First-principles data

According to r2SCAN+rVV10, the (001) surface of orthorhombic CaZrO3 (No. 62) has a surface energy σ of 1.5 J/m^2.